Computed values

Within r²SCAN, orthorhombic Pd<sub>3</sub>Ge [Pnma] is found to have an elastic constant C<sub>44</sub> of 64.5 GPa, an elastic constant C<sub>55</sub> of 35.0 GPa and an elastic constant C<sub>66</sub> of 53.0 GPa.
Within r2SCAN+U, NiCoO3 [P-1] is found to have an elastic constant C<sub>24</sub> of 4.7 GPa, an elastic constant C<sub>25</sub> of -0.9 GPa, an elastic constant C<sub>26</sub> of 1.7 GPa, an elastic constant C<sub>34</sub> of 0.3 GPa, an elastic constant C<sub>35</sub> of -2.6 GPa and an elastic constant C<sub>36</sub> of -1.2 GPa.
MgTiSiO5 [P1] was studied in r²SCAN, where its elastic constant C<sub>45</sub> equals 6.0 GPa, its elastic constant C<sub>46</sub> equals 7.2 GPa and its elastic constant C<sub>56</sub> equals 15.4 GPa.
Within r²SCAN, Sc6SbAs5 [C2/m] is found to have an elastic constant C<sub>44</sub> of 67.8 GPa, an elastic constant C<sub>55</sub> of 68.0 GPa, an elastic constant C<sub>66</sub> of 56.0 GPa, an elastic constant C<sub>15</sub> of -16.9 GPa, an elastic constant C<sub>25</sub> of 17.4 GPa and an elastic constant C<sub>35</sub> of 0.2 GPa.
monoclinic Zr<sub>2</sub>NiP [P2<sub>1</sub>/m] was studied in r²SCAN, where its elastic constant C<sub>44</sub> equals 109 GPa, its elastic constant C<sub>55</sub> equals 81.7 GPa, its elastic constant C<sub>66</sub> equals 99.1 GPa, its elastic constant C<sub>15</sub> equals 1.3 GPa, its elastic constant C<sub>25</sub> equals 1.8 GPa and its elastic constant C<sub>35</sub> equals -12.0 GPa.
monoclinic Mg<sub>3</sub>Zr<sub>2</sub>TaN<sub>6</sub> [C2/m] was studied in r²SCAN, where its elastic constant C<sub>11</sub> equals 333 GPa, its elastic constant C<sub>12</sub> equals 114 GPa, its elastic constant C<sub>13</sub> equals 136 GPa, its elastic constant C<sub>22</sub> equals 461 GPa, its elastic constant C<sub>23</sub> equals 75.3 GPa and its elastic constant C<sub>33</sub> equals 394 GPa.
tetragonal Ni<sub>9</sub>RhPt<sub>2</sub> [P4/mmm] was studied in r²SCAN, where its elastic constant C<sub>11</sub> equals 313 GPa, its elastic constant C<sub>12</sub> equals 176 GPa, its elastic constant C<sub>13</sub> equals 178 GPa, its elastic constant C<sub>33</sub> equals 311 GPa, its elastic constant C<sub>44</sub> equals 124 GPa and its elastic constant C<sub>66</sub> equals 122 GPa.
Within r2SCAN+rVV10, monoclinic MnSb<sub>4</sub>Se<sub>7</sub> [C2/m] is found to have an elastic constant C<sub>11</sub> of 62.9 GPa, an elastic constant C<sub>12</sub> of 30.4 GPa, an elastic constant C<sub>13</sub> of 15.6 GPa, an elastic constant C<sub>22</sub> of 89.3 GPa, an elastic constant C<sub>23</sub> of 15.0 GPa and an elastic constant C<sub>33</sub> of 42.2 GPa.
Within r2SCAN+U, La5MnOs3O16 [P-1] is found to have an elastic constant C<sub>45</sub> of 2.8 GPa, an elastic constant C<sub>46</sub> of 0.3 GPa and an elastic constant C<sub>56</sub> of 3.7 GPa.
orthorhombic Ca<sub>3</sub>PtN [Pnma] was studied in r²SCAN, where its elastic constant C<sub>44</sub> equals 30.1 GPa, its elastic constant C<sub>55</sub> equals 34.6 GPa and its elastic constant C<sub>66</sub> equals 31.5 GPa.
Within r²SCAN, orthorhombic SrGeOSe<sub>2</sub> [P2<sub>1</sub>2<sub>1</sub>2<sub>1</sub>] is found to have an elastic constant C<sub>11</sub> of 36.8 GPa, an elastic constant C<sub>12</sub> of 12.5 GPa, an elastic constant C<sub>13</sub> of 14.4 GPa, an elastic constant C<sub>22</sub> of 62.8 GPa, an elastic constant C<sub>23</sub> of 17.6 GPa and an elastic constant C<sub>33</sub> of 41.4 GPa.
Within r²SCAN, tetragonal Sc<sub>5</sub>Ir<sub>4</sub>Ag [P4/mmm] is found to have an elastic constant C<sub>11</sub> of 255 GPa, an elastic constant C<sub>12</sub> of 97.4 GPa, an elastic constant C<sub>13</sub> of 101 GPa, an elastic constant C<sub>33</sub> of 207 GPa, an elastic constant C<sub>44</sub> of 74.3 GPa and an elastic constant C<sub>66</sub> of 66.7 GPa.
Within r²SCAN, Nb3S [I-42m] is found to have an elastic constant C<sub>11</sub> of 292 GPa, an elastic constant C<sub>12</sub> of 143 GPa, an elastic constant C<sub>13</sub> of 143 GPa, an elastic constant C<sub>33</sub> of 342 GPa, an elastic constant C<sub>44</sub> of 84.6 GPa and an elastic constant C<sub>66</sub> of 102 GPa.
orthorhombic SrSn<sub>5</sub> [Immm] was studied in r²SCAN, where its elastic constant C<sub>44</sub> equals 16.7 GPa, its elastic constant C<sub>55</sub> equals 29.9 GPa and its elastic constant C<sub>66</sub> equals 18.1 GPa.
Within r²SCAN, Ca2Rh5B4 [Fmmm] is found to have an elastic constant C<sub>44</sub> of 74.8 GPa, an elastic constant C<sub>55</sub> of 83.4 GPa and an elastic constant C<sub>66</sub> of 74.2 GPa.
NbVO5 [P4/nmm] was studied in r²SCAN, where its elastic constant C<sub>11</sub> equals 236 GPa, its elastic constant C<sub>12</sub> equals 64.0 GPa, its elastic constant C<sub>13</sub> equals 54.6 GPa, its elastic constant C<sub>33</sub> equals 100 GPa, its elastic constant C<sub>44</sub> equals 37.5 GPa and its elastic constant C<sub>66</sub> equals 47.0 GPa.